DFT results

Compound, Case, Theory, Remark, Binding energy to a neighboring Ti vacancy (positive = attractive) [eV], "Q − Q_self for the vacancy hop, with Ti as the self-diffusing atom (barrier difference less binding) [eV]"
In-for-Ti substitution in amorphous TiB₂, mean over sites, PBEsol on r²SCAN geometries, not checked against measurements; a learned potential made the glass; some hops differ from the host atom's; sites were chosen for an easy hop of the host's atom, 0.35, -1.24